DFT results

- InAlO2 (space group No. 194): PBEsol bulk modulus 159 GPa